Calculated properties

orthorhombic ZrZn5 in Cmmm, No. 65
functional: r2SCAN meta-GGA
density of states N(E) averaged over approximately E_F ± 0.2 eV: 0.354 states/eV per atom